{"compound": "Sb2SSeTe", "space_group": "C2/m", "system": "-1% biaxial strain in the (100) plane", "method": "r²SCAN+D3(BJ)", "energy relative to the unstrained cell [meV/atom]": 1.722, "mean in-plane stress, positive in tension [GPa]": -0.977}
{"compound": "MnCo3Pd", "space_group": "Imm2", "system": "(010) in-plane biaxial strain of -3.6%", "method": "r2SCAN", "magnetic moment [μB/atom]": 1.8}
{"compound": "TaTiPtSe6", "space_group": "Cm", "system": "at 0.5 GPa", "method": "r²SCAN+rVV10", "longest distance from Ti to its first shell of neighbours [Å]": 2.626, "change in volume [%]": -1.544}
{"compound": "RuSi3O8", "space_group": "Immm", "method": "SevenNet-l3i5 (machine-learned potential)", "bulk modulus [GPa]": 299}
{"compound": "GeTiS2Te2", "space_group": "P-3m1", "method": "r²SCAN+rVV10", "volume [Å³/atom]": 23}
{"compound": "InScBi", "space_group": "P4/nmm", "system": "in the MgScBi lattice", "method": "WC", "density of states within about 0.2 eV of the Fermi level [states/eV per atom]": 0.889}
{"compound": "Ti2FePd9", "space_group": "P4/mmm", "system": "+3% [001]/[100] shear strain", "method": "HSE12s", "density of states within about 0.4 eV of the Fermi level [states/eV per atom]": 0.194, "spin polarisation near the Fermi level [%]": 8.87, "largest spin moment on one atom [μB]": 4.112}
{"compound": "CuIn4Sb4S", "space_group": "R3m", "method": "PET-OMat-S (machine-learned potential)", "formation energy [eV/atom]": 0.0}